First-principles data

r2SCAN+rVV10 predicts that the band of the Si-Si stretch of Si bonded to two Cl and two Si (mixed with the motion of the slab's own bonds; the lower in wavenumber of 2 such; one mode per cell) at the reacting site after the step SiCl2(g) → SiCl2* (at the two atoms of one dimer (bare Si and bare Si)) on Si(001)-2×1 surface without adsorbates (2.4 nm² cell) (remark: the product may have lower forms; less sure, as it couples to atoms that were held) has a vibrational frequency in the harmonic approximation of 443 cm^-1.